Calculated properties

Q: What does ωB97M-V//r2SCAN+rVV10 give for N₂H₄/Si(111):CH₃, with each top-layer Si bonded to a single CH₃ (coverage 0.87 per nm², intact) (remark: not checked against measurements)?
A: The E_ad (negative values indicate attraction to the surface) is -0.22 eV.

Q: What does r2SCAN ΔSCF on r2SCAN+rVV10 geometries give for a Cl atom (bonded to 3 Cu of the surface; one of 2 alike) of reacted Cl2 (split into 2 × Cl (on Cu)) on bare Cu(111) (coverage 1.14 per nm²) (remark: not checked against measurements; other products may be lower)?
A: The Cl 2p3/2 XPS BE shift (ref. Cl bonded to Cl in Cl₂ gas, adsorbate-free surface WF added) is -4.77 eV, the initial-state contribution to the Cl 2p3/2 core-level shift relative to Cl bonded to Cl in gas-phase Cl₂ (work function of the adsorbate-free surface added) is -1.08 eV and the final-state relaxation contribution to the Cl 2p3/2 chemical shift referenced to Cl bonded to Cl in the free Cl₂ molecule with the pre-adsorption surface work function added is -3.69 eV.

Task: estimate the LAK on r2SCAN geometries result for an In atom (bonded to 6 O; 3.48 Å from the defect) at an O vacancy holding two H (charge 0; as two H on metals; the missing O was bonded to 1 In and 2 Zn; nearest metals Zn at 2.2 Å, In at 2.2 Å, Zn at 2.4 Å, In at 2.9 Å and Zn at 3.2 Å) in amorphous 2:1:3 indium-gallium-zinc oxide (remark: such values missed their lab check, which had only other elements; a learned potential made the glass).
Answer: QCC C_Q for In-115 -87 MHz

Task: estimate the rev-vdW-DF2 result for C substituting for one Si atom in the top layer of Si/Ti-terminated Ti₅Si₃(0001).
Answer: perpendicular height of carbon measured from the outermost atoms of the clean surface -0.48 Å, off-center displacement of C 0.69 Å, nearest-neighbor C–Ti distance 2.09 Å, partial charge on C from Bader analysis -1.75 e and maximum atomic displacement d_max in the host 0.52 Å

Task: estimate the RPBE ΔSCF on r2SCAN+rVV10 geometries result for a surface Ru atom (bonded to 9 Ru, and to N of the adsorbate; 0.1 Å above the adsorbate-free surface's top heavy atom) beside intact adsorbed Hf(NEtMe)4 on bare Ru(0001) (coverage 0.63 per nm²) (remark: its lab check passed, but had no case like this).
Answer: Ru 3d5/2 XPS peak position on a Fermi-referenced binding-energy scale calibrated with one measured line 279.77 eV and E_B(Ru 3d5/2) − E_B(substrate Ru 3d5/2) -0.22 eV

Q: What does ωB97M-V/SMD//B3LYP-D4 with 12 explicit outer waters and a learned potential's vibrations give for the aqueous conversion of [B(HPO4)(OH)2]⁻ (trigonal planar, singlet, ligand bound by 1 phosphoryl O, protonated at phosphoryl O) to [B(H2PO4)(OH)3]⁻ (tetrahedral, singlet, ligand bound by 1 phosphoryl O, protonated at phosphoryl O ×2) (balanced by liquid water; ligand, in any protonation state: phosphate) (remark: not checked against measurements; unsure by about 10 kJ/mol)?
A: The standard-state Gibbs free energy change (25 °C) is 20.0 kJ mol⁻¹.

Task: estimate the ωB97X-D3(BJ) result for gaseous VF3⁻ (quartet, anion of: vanadium trifluoride).
Answer: distance from the vanadium centre to a ligand fluorine atom 1.875 Å and F–V–F interatomic angle 119 degrees

Task: estimate the CCSD(T)//ωB97X-D3(BJ) result for cleavage of the Mo(PH₃)–CO bond in gas-phase Mo(CO)(PH₃) (remark: not checked against measurements; some of this molecule's thresholds have a large triples correction; a ground state's spin is unsure; a species has a lower, rearranged form; the neutral has a lower form).
Answer: D_0 1.33 eV